- OsIn2 (Fddd): AM05 (remark: doubtful: the gap is so narrow that the bands may be crossed or inverted) theoretical band gap 0.1 eV
- Fe2CoPd3Ni2 (R3m), under 3 GPa pressure: DFT (PBEsol) density of states within about 0.2 eV of the Fermi level 0.992 states/eV per atom, spin polarisation near the Fermi level -58.33 %, largest spin moment on one atom 2.802 μB